Simulation summary

Formula  Space group  Case  Theory  Remark  Result
Si-I  -  pair made of a substitutional B atom and interstitial Li, most stable geometry for each charge state  r2SCAN meta-GGA  -  defect relaxation volume for q = 0 -11.3 Å^3; strain derivative of the formation energy in charge state 0 under tensile biaxial strain in the (001) plane 87 meV/%; rate of change of the formation energy with uniaxial-stress tensile strain along [110], q = 0, lowest value over orientations 33 meV/%; dE_f/dε for uniaxial stress ∥ [110] (ε > 0 in tension, q = 0, max. over orientations) 48 meV/%
clean rutile TiO2(110) surface  -  reaction Ti* + 4 CF3COOH(g) → Ti vacancy holding 4 H + Ti(CF3COO)4(g) at a top Ti atom (originally bonded to 5 O), simulation cell with a 1.15 nm² cross-section parallel to the surface  rev-vdW-DF2//r²SCAN+rVV10  r2SCAN+rVV10 missed its lab check on which materials etch; sensitive to the slab's thickness  ΔE_overall per atom removed -0.73 eV
bare monoclinic HfO2(-111)  -  reacted acetylacetone (enol) (split into C5H7O2 (on Hf) and H (on O)), coverage 0.76 per nm²  r²SCAN on r²SCAN+rVV10 geometries  other products may be lower  vacuum level (VL) shift due to the adsorbate, referenced to the adsorbate-free surface -0.79 eV
zinc blende InP  F-43m, #216  pair made of substitutional O on the P site and substitutional O on the P site, most stable geometry for each charge state  HSE06 hybrid DFT  -  lowest eigenvalue of the elastic dipole tensor in charge state 0 (positive for lattice expansion) -20.7 eV; middle principal value of the elastic dipole tensor Pij at q = 0 (positive = expands the crystal) -15.9 eV; maximum eigenvalue of the elastic dipole tensor Pij for q = 0 (positive = expansive) -8.7 eV
the gas-phase reaction TiCp(NMe2)3 + NH3 → TiCp(NH2)(NMe2)2 + HNMe2  -  -  PBE0-D3(BJ)  not checked against measurements  reaction enthalpy ΔHr at T = 298 K 2.1 kJ/mol; ΔrS(298 K, 1 bar) 23 J/(mol K)
InGaZnO4 (amorphous, quench rate = 3 K/ps)  -  Ga atom (bonded to 4 O; 3.62 Å from the defect) at an O vacancy (charge +2; the missing O was bonded to 1 Ga and 2 Zn; nearest metals Ga at 2.0 Å, Zn at 2.1 Å, Zn at 2.7 Å, Ga at 3.1 Å and Ga at 3.1 Å)  r2SCAN meta-GGA  such values missed their lab check; a learned potential made the glass; the structure isn't a minimum in HSE06; includes a lasting rearrangement of the glass  ⁷¹Ga quadrupole coupling C_Q (eQV_zz/h) -21.8 MHz; EFG asymmetry parameter η 0.25
aqueous cleavage of the Si-O bond of Si(OH)-O at a corner of the cage Si4O6, whose other corners bear H (a cluster model of SiO2) by HF2⁻  -  explicit solvation by 3 further H2O, 1 mol dm⁻³ etchant, by an associative mechanism  B3LYP-D4/C-PCM  this method missed its lab check  Gibbs free energy rise ΔG (25 °C, between the two barrier-defining points of ωB97M-V) 31.8 kJ/mol
rutile-phase TiO2 containing 1 Pb in place of Ti and 2 F in place of O per 8 formula units  -  minimum-energy arrangement among those tried, cell and ions relaxed to zero stress, Imm2, a ≤ b along the undistorted rutile axes  DFT-LDA  the same calculation in PBEsol on the r2SCAN+rVV10 structure missed its lab check  ε∞,aa 5.89; high-frequency relative permittivity ε∞ in the b direction 5.89; ε^∞_cc 6.49
Mg at the Σ5 (210)[001] symmetric tilt grain boundary in fcc Ir  -  one solute atom per 0.83 nm²  RPBE  only its sign in r2SCAN was checked against measurements; the fracture surfaces are metastable  Rice-Wang ΔW_sep per solute, most favorable free-surface site on either side of the fracture (< 0 embrittling) -0.94 eV
hcp Ru(10-10) under a thin melt-quenched Si3N4 layer  -  layer of 46 atoms per nm², mean of 2 samples, cut with its top layer 0.78 Å above the next, 92 Å² surface cell  r²SCAN + Boltzmann transport  this method missed its lab check; a learned potential made the layer  drift-momentum loss fraction 1 − p on electron scattering (specular = 0) 0.803; excess resistivity × film thickness per surface, thick-film limit, mean over current directions 5.43 μΩ cm nm; Δρ·d per surface, thick-film limit, I ∥ [1-210] 7.25 μΩ cm nm; Δρ·d per surface, thick-film limit, I ∥ [0001] 3.62 μΩ cm nm
the aqueous cleavage of the Si-C bond of Si(OH)3-CH2SiH3 (a cluster model of SiC or SiCO) by F⁻  -  2 further explicit waters, etchant at 1 mol/L, associative path  ωB97M-V/SMD//B3LYP-D4  this method missed its lab check  ΔG(separated reactants → reactant complex) at 25 °C 0.1 kJ/mol; first transition-state free energy referenced to the reactants at infinite separation (silicon–fluorine bond formation, 25 °C) 35.1 kJ/mol; ΔG(separated reactants → intermediate adduct) at 25 °C 26.3 kJ/mol; free energy of the second transition state (Si–C bond breaking and hydrogen transfer) relative to the isolated reactants at 25 °C 117.2 kJ/mol; Gibbs energy ΔG of the post-reactive complex relative to the reactants at infinite separation (25 °C) -60.0 kJ/mol
bare α-Al2O3(0001)  -  O atom (in C5HF6O2; bonded to C, and to Al of the surface; one of 2 alike) of reacted hexafluoroacetylacetone (enol) (split into C5HF6O2 (on Al) and H (on O)), coverage 0.73 per nm²  HSE06 ΔSCF on r²SCAN+rVV10 geometries  not checked against measurements; other products may be lower; less sure, as electrons probably drifted into a level that the hole pulls down  core-level O 1s binding-energy shift (relative to O bonded to C in gaseous Hhfac) -0.46 eV
amorphous MoO3 with 4.1 OH per nm² (a model of molybdenum's native oxide)  -  MoOF4 adsorbed, 1.46 nm² cell, gas at 10 Pa  transition-state theory on optB88-vdW//r²SCAN+rVV10  not checked against measurements; one patch of a glass that a learned potential made  log10 of the equilibrium site occupancy (fraction of sites) by the intact molecule at 250 °C, neglecting reactions -4.0
the gas-phase oxidative addition Rh(acac) + HI → RhH(acac)I  -  acac: acetylacetonate  ωB97X-D3(BJ)  -  Hirshfeld charge on Rh in the product 0.41 e
gaseous BH(OH2)⁺  -  doublet, cation of: aquahydridoboron  ωB97X-D3(BJ)  -  zero-point energy 0.972 eV; lowest vibrational frequency in the harmonic approximation 470 cm⁻¹; maximum harmonic wavenumber ν̃_max 3694 cm⁻¹
dissociative (e,2e) reaction of gas-phase SeO2Br2 leading to neutral SeOBr2 and the O⁺ ion  -  -  B2GP-PLYP-D3(BJ)//ωB97X-D3(BJ)  not checked against measurements  thermochemical threshold at 0 K 15.84 eV
β polymorph of Si3N4 with 6.0 OH and 6.0 NH per nm² on its (0001) facet  -  recoil ejection of NH from the surface, 11.47 eV center-of-mass recoil of NH along the outward normal, with its N atom 1.35 Å below the highest atom and 2 N-Si bonds to the substrate, cell area 1.50 nm², T = 0 K, one trajectory  r²SCAN molecular dynamics  -  maximum attractive force on the departing NH 6.19 eV/Å; vertical displacement of NH at maximum force 0.8 angstrom; angle between the NH velocity and the surface normal at the moment of escape 24 deg; E_trans,∥(NH) on clearing the surface 0.13 eV; internal kinetic energy E_kin,int of NH on clearing the surface 0.01 eV; slab kinetic energy as NH clears the surface 2.84 eV
gas-phase reaction MoOF → MoO + F  -  -  a collision-limit estimate on r²SCAN-D4//PBE0-D3(BJ) with Lindemann falloff  not checked against measurements  log10(k_max / s⁻¹) at 300 °C in 100 Pa N2, with k_max an upper bound on the rate constant -43.1
excess Cu atom dissolved in fluorosilicate glass (SiOF) at 7% F  -  EF = (E_VBM + E_CBM)/2  r2SCAN meta-GGA  not checked against measurements; the glass is a bond-switching model  thermodynamically stable charge state 1 e
gas-phase reaction WCl5 + cyclo[NHSiH2NHSiH2] → W(NHSiH2NHSiH2Cl)Cl4  -  second reactant: a molecular model of a silazane ring of two Si; surface modeled: silicon nitride  PW6B95-D3(BJ)//ωB97X-D3(BJ)  not checked against measurements; a structure keeps a stray imaginary mode; strong spin-orbit coupling is left out  activation enthalpy ΔH‡ at 298 K for the doublet pathway from isolated reactants -67.5 kJ/mol
two-quintuple-layer α-In2Se3 slab (tetrahedral sides away from the van der Waals gap) during interlayer slip from AbBcA-BaCcB to AbBcA-CbAaC  -  anion positions in capital letters, lowest atomic plane first  optB86b-vdW  not checked against measurements  C11 component of the monolayer's 2D stiffness tensor 67.0 N/m; C12 component of the monolayer's 2D stiffness tensor 26.5 N/m
W  Im-3m  free-standing 0.67 nm thick (110) film, 3 atomic layers, with 7 H atoms/nm² adsorbed in an ordered layer on the top face  PBEsol + non-self-consistent spin-orbit coupling on rescaled r²SCAN geometries  -  Fermi-level DOS normalized per conductor atom 0.708 states/(eV atom)
gaseous ReBr4⁻  -  quintet, anion of: rhenium tetrabromide  ωB97X-D3(BJ)  -  Re–Br interatomic distance (central atom to ligand) 2.469 angstrom; θ_min(Br–Re–Br) 92 deg; widest Br–Re–Br angle 161 deg
the reaction RuCp2* → Ru(Cp)* + (Cp)* on Ru(0001)  -  -  harmonic transition-state theory on r²SCAN+rVV10//rev-vdW-DF2  the same calculation in rev-vdW-DF2 missed its lab check on barriers; the saddle is mainly another motion than the bond's breaking  log10 kf(200 °C) in s⁻¹ 0.2; log10 kf(300 °C) in s⁻¹ 2.4; log10 kf(400 °C) in s⁻¹ 3.9; base-10 logarithm of the per-site reverse rate constant in s⁻¹ at 300 °C and unit coverages -19.5; log10 γ at 300 °C, γ = reaction probability per gas-surface collision -0.9
the aqueous cleavage of the Si-Si bond of Si(SiH3)F2-SiH3 (a cluster model of silicon) by H2F3⁻  -  3 further explicit waters, etchant at 1 mol/L, associative path  LC-ωPBE-D3(BJ)/SMD//B3LYP-D4  this method missed its lab check; no saddle was found, so a constrained structure stands in for it  ΔG‡(TS1) vs. separated reactants (Si–F formation + H transfer, 25 °C) 33.5 kJ/mol; ΔG(separated reactants → TS2) for Si–Si bond cleavage at 25 °C 86.4 kJ/mol
clean TiN(100) surface  -  reaction toluidine → C7H8N* + H* (by N-H scission, with the H going to the surface's N; toluidine = p-toluidine), 1.16 nm² supercell, gas pressure 10 Pa  transition-state theory on r²SCAN+rVV10  this method missed its lab check on sticking probabilities; with estimated vibrations  lg(A/s⁻¹) for the forward reaction of the adsorbed reactant, T = 250 °C 13.2; log10(k/s⁻¹) from the adsorbed state at 250 °C 5.9
two-atom system of uncharged Ba and Re in free space  -  lowest-energy electronic solution found, head-on encounter, energy as ECM  scalar-relativistic CCSD(T)  not checked against measurements  minimum internuclear distance at a collision energy of 300 eV 1.019 angstrom
the gas-phase dissociative electron attachment e⁻ + FeCl(CO) → Fe(CO)⁻ + Cl  -  -  ωB97M-V//ωB97X-D3(BJ)  not checked against measurements; spin-contaminated  thermochemical threshold at 0 K 4.01 eV
tetragonal V2HfH4  I4_1/a, #88  r2SCAN-optimized geometry  HSE06 + Boltzmann transport with a constant mean free path  not checked against measurements  orbital contribution to the transverse MR ratio (3-axis avg., B·λ = 100 T·nm) 1.4 %; orbital contribution to the transverse MR ratio (3-axis avg., B·λ = 1000 T·nm) 41 %; ordinary (orbital) longitudinal magnetoresistance averaged over three axes at a field–mean-free-path product of 100 T nm 0.86 %; ordinary (orbital) longitudinal magnetoresistance averaged over three axes at a field–mean-free-path product of 1000 T nm 18 %
gaseous InH3  -  name: indium trihydride  ωB97M-V without VV10//ωB97X-D3(BJ)  -  dipole moment 0.01 D
tin substituted for silicon at the (110) twin boundary in MnP-structured NiSi  -  1 solute atom per 0.68 nm²  r2SCAN meta-GGA  not checked against measurements  min E_seg vs. substitutional solute in bulk NiSi (E_seg < 0: segregation favored) -0.12 eV
Mo(110)-(2×1)-O (θ = 1/2, 3-fold hollow sites)  -  O atom (bonded to H and C; donating an H bond to O) of intact adsorbed acetylacetone (enol), coverage = 0.89/nm2  PBEsol ΔSCF on r²SCAN+rVV10 geometries  its lab check passed, but had no case like this; at best metastable, as a reacted form is lower  binding energy of the O 1s photoemission line (zero at the Fermi level, calibrated using one measured line) 532.78 eV